First-principles data

(010)-oriented TlInO2Cl2 surface (P2/c) by band alignment in G0W0 (on r2SCAN's bands) => quasiparticle ionisation energy (IE) from G_0W_0 8.74 eV, G0W0 electron affinity of the most stable surface 5.85 eV
+0.5% strained H–Si(O)(O)–O–Si–Br surface dimer by DFT-PBE => ΔE(strain + steric) 0.51 eV per dimer
crystal of SnS with thallium doping of 10^20.4 per cm³, thermally annealed at 275 °C following 700 °C growth at anion share 1 under hydrogen at 10^−2.5 bar by HSE (33% exact exchange) defect energies in mass action (remark: hydrogen from H2 or its compound with the anion, whichever gives it the lower chemical potential) => base-10 logarithm of the hole concentration per cm³ 20.38, log10 of the compensating charge concentration in cm⁻³ 18.7, supersaturation of the dopant 0.102 eV
vanadium gold aluminum carbide (V2Au6AlC) (P2/m) by DFT-r2SCAN => density 14.38 g/cc, energy above the lowest-energy combination of other phases 35 meV/atom, crystal binding energy relative to isolated atoms 4.37 eV atom⁻¹, DOS at the Fermi level 0.45 per eV per atom